Computed values

S diffusion in bulk hcp Ru by RPBE (remark: the same calculation in r2SCAN missed its lab check) => migration barrier of the pair of substitutional S and a vacancy on Ru sites 1.50 eV, migration barrier of the S interstitial or interstitialcy 0.86 eV